{"formula": "Ta4Nb2VC7", "sg": "R3m", "xc": "r²SCAN", "formation energy [eV/atom]": -0.7}
{"formula": "hexagonal LiO", "sg": "P63/mmc", "case": "Fe substituting for Li (site 1 of 2), 1 in 36", "xc": "PBEsol", "net spin moment of the cell [μB]": 3, "largest spin moment on one atom [μB]": 2.680}
{"formula": "SrRu2GeAs", "sg": "I4mm", "case": "Cu replacing Ru (Cu_Ru), sublattice concentration 1/10", "xc": "MACE-MPA-0 (machine-learned potential)", "substitution energy [eV]": 0.8}
{"formula": "PtPd2Te6", "sg": "R-3", "case": "(11-20)-oriented surface, t_film = 10.5 Å", "xc": "PBEsol", "calculated band gap [eV]": 0.0}
{"formula": "Ca6ZrSe8", "sg": "Fm-3m", "case": "neutral Ca interstitial (Ca_i), 30-atom simulation cell, with respect to the elemental phases", "xc": "PET-OMat-S+D3(BJ) (machine-learned potential)", "formation energy [eV]": -2.3}
{"formula": "Al3NP2", "sg": "P3m1", "case": "neutral P-on-Al antisite (P_Al) (site 1 of 6), cell size N_atoms = 48", "xc": "r²SCAN", "mean outward shift of the defect site's first shell of neighbours [Å]": 0.060, "largest shift of a host atom [Å]": 0.215}
{"formula": "NiCuF6", "sg": "R-3", "case": "(11-20)-oriented surface, t_film = 4.9 Å", "xc": "HSEsol", "magnetic moment [μB/atom]": 0.4}
{"formula": "Sc5SbBi4", "sg": "Immm", "case": "neutral Sc vacancy (site 2 of 3), 30-atom cell", "xc": "HSE06", "density of states within about 0.4 eV of the Fermi level [states/eV per atom]": 0.260}
{"formula": "CsFe2S3", "sg": "C2/m", "case": "neutral Cs vacancy (V_Cs), cell size N_atoms = 24", "xc": "HSE06", "remark": "doubtful", "largest spin moment on one atom [μB]": 3.113}
{"formula": "Ir2RhAl3", "sg": "P4/mmm", "xc": "PBEsol+DMFT", "largest lasting moment of a d shell in the paramagnet [μB]": 0.069, "largest instantaneous moment of a d shell [μB]": 1.107}
{"formula": "BaMg2AgGa", "sg": "I4mm", "case": "(100)-oriented surface, t_film = 4.7 Å", "xc": "PBEsol", "remark": "doubtful", "density of states within about 0.2 eV of the Fermi level [states/eV per atom]": 0.768}
{"formula": "NbPt", "sg": "P4/mmm", "case": "neutral O interstitial, 32-atom cell", "xc": "r²SCAN", "density of states within about 0.4 eV of the Fermi level [states/eV per atom]": 0.586}
{"formula": "MgCd2S3", "sg": "Cm", "case": "neutral S vacancy (site 2 of 6), 36-atom cell, from the pure elements", "xc": "PET-OMat-S (machine-learned potential)", "formation energy [eV]": 2.6}
{"formula": "CaMgLa2", "sg": "P4mm", "case": "neutral O in an interstitial position (O_i), 32-atom simulation cell, with respect to the elemental phases", "xc": "HSE06", "remark": "doubtful: it includes the strain energy of another functional's geometry", "formation energy [eV]": -5.4}
{"formula": "K2PbZrSe4", "sg": "P2/m", "case": "neutral Se interstitial (Se_i), cell size N_atoms = 32", "xc": "r²SCAN", "largest shift of a host atom [Å]": 1.288}
{"formula": "Ba2MnZn2As2O2", "sg": "I4/mmm", "case": "neutral As vacancy (V_As), cell size N_atoms = 36", "xc": "PBEsol", "mean outward shift of the defect site's first shell of neighbours [Å]": -0.226, "largest shift of a host atom [Å]": 0.241}
{"formula": "Y5P4S", "sg": "I4/m", "xc": "HISS", "calculated band gap [eV]": 0.0}
{"formula": "WMo4S4Se6", "sg": "Cm", "xc": "HSE12", "calculated band gap [eV]": 1.6}
{"formula": "cubic perovskite BaMoO3", "case": "Se replacing Mo (Se_Mo), 12.5% Se doping", "xc": "r²SCAN", "remark": "doubtful: the cell's symmetry or starting geometry may have kept it from a lower structure", "lattice constant a [Å]": 4.047, "mean distance from the doped site to its 6 nearest neighbours [Å]": 2.023, "change in volume per atom [%]": 0.610}
{"formula": "Cu3SbTe2Se2", "sg": "C2", "xc": "PBEsol", "volume [Å³/atom]": 25}
{"formula": "BaCaIr2N2", "sg": "P-4m2", "case": "Sr replacing Ca (Sr_Ca), sublattice concentration 1/4", "xc": "rev-vdW-DF2", "density of states within about 0.4 eV of the Fermi level [states/eV per atom]": 0.339}
{"formula": "Rb3PdF5", "sg": "P4/mbm", "case": "Br replacing F (Br_F) (next to 4 Rb), sublattice concentration 1/20", "xc": "r²SCAN", "lattice constant a [Å]": 7.755, "lattice constant c [Å]": 6.300, "mean distance from the doped site to its 4 nearest neighbours [Å]": 3.169, "change in volume per atom [%]": 7.520}
{"formula": "MgFeF4", "sg": "C2/c", "case": "Cl replacing F (Cl_F) (next to 1 Fe and 2 Mg), sublattice concentration 1/16", "xc": "HSE06", "remark": "doubtful: it includes the strain energy of another functional's geometry", "substitution energy [eV]": 3.0}
{"formula": "Ge9C", "sg": "R3m", "xc": "r²SCAN", "lattice constant a [Å]": 7.767, "lattice constant c [Å]": 47.57}